Calculated properties

[rVV10] cinnabar (mercuric sulfide), Fe-on-Hg substitution, 1 in 12: calculated E_LUMO − E_HOMO = 0.158 eV